r2SCAN meta-GGA run on monoclinic Pb6Se2S3 [C2, #5] finished: highest Γ-point phonon frequency of the simulation cell = 204.7 cm-1, mixing energy relative to Pb6S5 and Pb6Se5 in the C2/m structure = 6.083 meV per atom
DFT (PBEsol) run on hexagonal ordered Hf0.5Ti0.5As0.5P0.5 [P-6m2, #187] finished: resistivity ρ at 300 K = 33.5 μΩ cm
r2SCAN meta-GGA run on Cd3HgSTe3 [P3m1], -1.5% uniaxial strain along [11-20], other dimensions held finished: theoretical lowest direct band-gap energy E_dir = 0.215 eV
HSE06 hybrid DFT run on tetragonal Ni8Sn [I4/mmm, #139] (remark: doubtful: it relaxed to a cell whose proportions differ from the given one's by over 8%) finished: total magnetic moment per atom = 0.60 μB/atom
HSE06 hybrid DFT run on In3GaP2Sb2 [Cm] finished: theoretical lowest direct band-gap energy E_dir = 0.323 eV
DFT (PBEsol) run on cubic NaCaHgSb [F-43m, #216] finished: electron effective mass = 0.16 m_0
r2SCAN meta-GGA run on monoclinic Mg4O3F2 [C2/m, #12] finished: mean Mg-site bond distance (CN = 6) = 2.075 Å
r2SCAN+D3(BJ) run on C2H3AgClN [P21/m] (remark: without LO-TO splitting) finished: highest Γ-point phonon frequency = 3118 cm-1
PET-OMat-S (machine-learned potential) run on CdZn3SSe3 [Cm] finished: lowest q = 0 optical phonon frequency ν_opt (minus sign if imaginary) = 43.51 cm-1
HSE06 hybrid DFT run on trigonal CaScCu2Pb2 [P-3m1, #164], (0001) in-plane biaxial strain of +1.5%, no out-of-plane cell relaxation (remark: without LO-TO splitting) finished: highest Γ-point phonon frequency = 207 cm-1
rVV10 run on triclinic CuAlCOCl4 [P-1, #2], +0.5% axial strain in the [100] direction finished: strain energy = 0.038 meV per atom, stress along the uniaxial loading direction (positive for tension) = 0.079 GPa
r2SCAN meta-GGA run on tetragonal ordered Ba0.5Sr0.5SnN2 [I-4, #82], +1% axial strain in the [110] direction finished: strain energy = 0.240 meV per atom, stress along the uniaxial loading direction (positive for tension) = 0.447 GPa